First-principles data

Within r2SCAN+rVV10 with HSE06 band edges, P4/mmm NbRu(110) on I41/amd TiO2(101) (remark: this method failed a lab check: a barrier's change between two metals on one substrate) is found to have an electron Schottky barrier of 0.207 eV and a hole Schottky barrier of 3.39 eV.

NiSi(111)/HfSe3(10-1), lattice match 2 was studied in r2SCAN+rVV10 with HSE06 band edges (remark: this method failed a lab check: a barrier's change between two metals on one substrate), where its electron Schottky barrier equals 0.862 eV and its hole Schottky barrier equals -0.0349 eV.

hexagonal NbN(10-10)/CdGeAs2(100) was studied in r2SCAN+rVV10 with HSE06 band edges (remark: this method failed a lab check: a barrier's change between two metals on one substrate), where its electron Schottky barrier equals 0.167 eV and its hole Schottky barrier equals 0.286 eV.

R3m NiS(02-21) on F-43m AlP(110) was studied in r2SCAN+rVV10 with HSE06 band edges (remark: this method failed a lab check: a barrier's change between two metals on one substrate), where its electron Schottky barrier equals 0.802 eV and its hole Schottky barrier equals 1.46 eV.